Computed values

According to HSE06+D3, RbNaLiCuTe2 (#156) has an enthalpy of formation of -0.94 eV atom⁻¹.
In the lab, Cu2S (P21/c) shows a formation enthalpy of -19 kcal/mol, or -0.275 eV/atom (crystalline, from alpha sulfur). According to r²SCAN, copper(I) sulfide (Cu2S) (#4) has an enthalpy of formation of -0.18 eV atom⁻¹.
According to r²SCAN, strontium tin oxide (Sr3SnO) (#194) has an enthalpy of formation of -1.67 eV atom⁻¹.
When Zn2SiO4 (R-3) is measured, the formation enthalpy is -1636.7 kJ/mol (298 K). At the HSE06 level, zinc silicate phase IV shows an enthalpy of formation of -2.13 eV atom⁻¹.